At the r2SCAN meta-GGA level, ordered Sc3AsTe1.5Se0.5 in C2/m shows a C46 of -7.6 GPa.
At the r2SCAN meta-GGA level, Lu-123 (Cu3LuBa2O7) shows a C44 of 55.9 GPa, a C55 of 46.3 GPa and a C66 of 101 GPa.
At the r2SCAN meta-GGA level, Pd5InBi in P4/mmm shows an average Bader volume of Pd of 17.8 Å3, an average Bader volume of In of 14.6 Å3 and an average Bader volume of Bi of 22.0 Å3.
According to r2SCAN+rVV10, SnAu2S3 in Cmc21 has a bulk modulus K of 23 GPa.
According to r2SCAN meta-GGA, K2O2 in Cmce has an energy spacing of the two uppermost valence bands of 0.00 eV.
At the r2SCAN+rVV10 level, TlCs2IF2 in P4/mmm shows an in-plane (ab) hole effective mass of 0.45 m0 and an effective hole mass along the crystallographic c axis of 0.46 m0.
At the r2SCAN+rVV10 level, NaCs2PCl6 in Fm-3m shows a ΔHf of -1.7 eV per atom.
At the r2SCAN meta-GGA level, ordered Zr0.5Ti0.5Ni in Amm2 shows a Zr 4d electron count per atom (filled states) of 3.3, a band center ε_4d − EF of occupied Zr states of -2.44 eV, a Ti 3d electron count per atom (filled states) of 2.9, a band center ε_3d − EF of occupied Ti states of -1.88 eV, a Ni 3d electron count per atom (filled states) of 8.8 and a band center ε_3d − EF of occupied Ni states of -2.49 eV.
According to r2SCAN + SOC, KLiZrSe3 in P21/m has a spin splitting of the valence band of 0.00 meV, a spin-splitting parameter α of the valence band of 0.00 eV Å, a spin-splitting energy ΔE (CB) of 0.00 meV and a conduction-band spin-splitting coefficient α of 0.00 eV Å.
At the r2SCAN shifted to the HSE06 gap level, Rb4NaPu3O12 in Im-3m shows a 589 nm absorption coefficient due to k-conserving transitions of 0.00 per μm and an ideal solar cell efficiency η (thickness L = 0.5 μm, direct absorption) of 9.6 %.
At the r2SCAN meta-GGA level, Sn2Au7Ca3Ge2 in Imm2 shows a shear elastic modulus of 26.5 GPa, a Young's modulus of 71.7 GPa, a Poisson's coefficient ν of 0.35, a volumetric mass density of 10.6 g/cm³, a bulk modulus under hydrostatic loading of 81.0 GPa and a Ranganathan–Ostoja-Starzewski anisotropy index of 0.65.
According to r2SCAN+U, MnCuLa2Sr2O8 in C2/m has a C44 of 76.1 GPa, a C55 of 76.4 GPa, a C66 of 72.3 GPa, a C15 of -5.0 GPa, a C25 of 4.7 GPa and a C35 of -1.7 GPa.